Calculated properties

At the r2SCAN+rVV10 level, the reaction O-SnMe3* + H2O → O-SnMe2(OH)* + CH4 (co-reactant's ligand exchange; following O-H* + SnMe4 → O-SnMe3* + CH4; the grafted Sn is bonded to one O of the surface) on wurtzite ZnO(0001) with a bridging hydroxyl coverage of 5.6 OH/nm² (cell cross-section 1.08 nm² parallel to the surface) (remark: the polar slab has an unscreened field) shows a ZPE correction to the adsorption energy of the unreacted adsorbed state of 0.15 eV and a zero-point correction to ΔE_rxn, from the separated reactants to the separated products of 0.04 eV.
At the r2SCAN+rVV10 level, the reaction O-SiHCl2* + OH → O-SiHCl(OH)* + Cl (ligand's substitution by a radical; following O-H* + SiHCl3 → O-SiHCl2* + HCl; the grafted Si is bonded to one O of the surface) on α-cristobalite SiO2(101) with 4.9 single silanols per nm² (1.63 nm² cell) (remark: an electron probably moves on adsorption; the surface has already gained unpaired spins) shows a ZPE correction to the adsorption energy of the unreacted adsorbed state of 0.06 eV.